crystal & symmetry & case & method & V/N [Å³/atom] \\
\hline
trigonal In$_8$Te$_2$Se$_3$S$_3$ & P3m1, #156 & - & PBE+D3(BJ) & 29 \\
orthorhombic Ti$_2$ZrNbSi$_8$ & Amm2, #38 & - & r2SCAN & 15 \\
GeVCSn & Pmm2 & - & PBEsol & 19 \\
orthorhombic Ga$_3$As$_2$Sb & Imm2, #44 & - & r2SCAN & 25 \\
NiCuIn & P3m1 & - & PBE & 15 \\
rhombohedral ordered Sn$_{0.25}$Si$_{0.25}$Ge$_{0.5}$ & R3m, #160 & under biaxial strain of +2% in the (0001) plane & GFN1-xTB (tight binding) & 26 \\
tetragonal GaIn$_4$As$_2$Sb$_3$ & I-4m2, #119 & - & SevenNet-0 (machine-learned potential) & 32 \\
Hf3S4Se2 & P-3m1 & +1.5% biaxial strain in the (0001) plane & LDA & 22 \\